[MACE-MPA-0 (machine-learned potential)] KLaMoO4 (P4/nmm): second-order elastic constant C44 = 33.60 GPa, ν_H = 0.306, v_L (polycrystal) = 4.955 km s⁻¹, v_t (polycrystal) = 2.618 km s⁻¹, θ_D^el = 347.1 K
[PBE+D3(BJ)] Ga2TeSe (P-3m1, no. 164): lowest Γ-point phonon frequency excluding acoustic modes (imaginary reported as negative) = 19.69 cm⁻¹
[PET-OMat-S (machine-learned potential)] PdCoSi2 (P2_1/m, no. 11): mean atomic volume = 13 Å3/atom
[PBE+D3(BJ)] GaSbTe3 (C2/m, no. 12): volumetric mass density = 6.613 g/cm3, mean distance to the closest neighbouring atom = 2.814 Å, a-axis lattice constant = 15.30 Å, b-axis lattice constant = 4.142 Å, lattice parameter c = 9.112 Å, β angle of the conventional unit cell = 92.62 deg